Simulation summary

HSE06 with spin–orbit coupling gives the Al0.9375In0.0625As/In0.5625Ga0.4375As0.625P0.375 interface on Al0.9375In0.0625As(001) an electron barrier from the first layer into the second of -0.439 eV, a hole barrier from the first layer into the second of -0.464 eV, a calculated first layer's gap of 1.973 eV and a calculated second layer's gap of 1.071 eV. r²SCAN gives a GaN channel with an a-Mg$_{0.6}$Sc$_{0.4}$O$_{1.2}$ dielectric (remark: a learned potential made the glass) an insulator density of 3.260 g/cm³ and an insulator's optical permittivity of 3.437. HSE06 predicts that Be in place of Al or Ga at the interface of Al0.5Ga0.5As on GaAs(001) (1.56×10¹⁴ per cm²) has an energy relative to the main interface site (in place of Ga, in the interior of GaAs) of -0.03 eV, an energy relative to the main interface site (in place of Ga, in the fourth atomic layer of GaAs) of 0.00 eV, an energy relative to the main interface site (in place of Ga, in the second atomic layer of GaAs) of 0.04 eV and an energy relative to the main interface site (in place of Al, in the interior of Al0.5Ga0.5As) of 0.15 eV. r²SCAN+rVV10 with HSE06 band edges predicts that a Pnma PtGe(001)/Fd$\bar{3}$m Ge(100) stack (remark: this method failed a lab check: a barrier's change between two metals on one substrate) has an electron barrier of 0.72 eV and a hole barrier of -0.05 eV. r²SCAN predicts that an Os contact on ZnSe(110) has an interface energy of 2.45 J/m². r²SCAN+rVV10 predicts that Pmmn Ag$_{3}$Sn(001)/P4$_{2}$/mnm MgSb$_{2}$O$_{6}$(100) (remark: this method failed a lab check: work of separation) has a work of separation of 1.20 J/m². r²SCAN+rVV10 predicts that Pm-3m ScF3(110) on P-3m1 HfS2(0001) has a work of separation of 0.15 J/m², a shortest distance across of 3.01 Å and an interface dipole of 0.63 eV. r²SCAN gives a TiC contact on Ga$_{2}$AsSb(001) an interface energy of 1.05 J/m².